Computed values

Calculations on the [1-11] step on the (110) surface of cubic Mo (molybdenum) in Im-3m (unreconstructed, monatomic step, from vicinal (4 3 -1), terrace width 8.9 Å) with r²SCAN+rVV10 on rescaled PBEsol geometries (remark: such dipoles came out smaller than the few measured ones) yield a step dipole moment per period (positive if it lowers the work function) of 0.173 D.

With r²SCAN+rVV10 on rescaled PBEsol geometries, we obtain for the [1-10] step on the (110) surface of cubic W (wolfram) in Im-3m (unreconstructed, monatomic step, from vicinal (7 7 -2), terrace width 11.1 Å) (remark: such dipoles came out smaller than the few measured ones) a step dipole moment per period (positive if it lowers the work function) of 0.416 D.

With r²SCAN+rVV10 on rescaled PBEsol geometries, we obtain for the step along [001] on the (110) surface of MoSi2 (C11b structure, unreconstructed, one layer high, from the vicinal (530) surface with terraces 9.0 Å wide) (remark: such dipoles came out smaller than the few measured ones) a step dipole moment per period (positive if it lowers the work function) of -0.739 D.

With RPBE on rescaled PBEsol geometries, we obtain for a step running parallel to [010] on Al-terminated (100) terraces of cubic NiAl (nickel monoaluminide) in Pm-3m (stepped (401) surface, 11.4 Å terraces separated by unreconstructed monolayer-high steps, edge termination favored by PBEsol at the middle of the chemical potential range, least coordinated site Al with 8 neighbors, 0.5 Al atoms per period short of the bulk-plus-terrace count) (remark: such dipoles came out smaller than the few measured ones) a step dipole moment per period (positive if it lowers the work function) of -0.141 D.